First-principles data

With DFT (PBEsol), we obtain for Ru2ThB2 (space group Fddd) a near-Fermi-level density of states (DOS, window half-width ≈ 0.4 eV) of 0.358 states/eV per atom. Calculations on a neutral P antisite on the W site (P_W) in WNbTaP3 (space group P3m1) (24-atom supercell) with DFT (PBEsol) yield a near-Fermi-level density of states (DOS, window half-width ≈ 0.4 eV) of 0.322 states/eV per atom.